| Formula | Symmetry | Case | Theory | Remark | Luminescence band width at room temperature for capture of an electron by the defect with charge 0 [eV] |
|---|---|---|---|---|---|
| Al₇BN₈ | Cm | Cd-on-B substitution, atomically ordered alloy | HSE06 hybrid DFT | a charge may not be stable; not checked against measurements | 0.53 |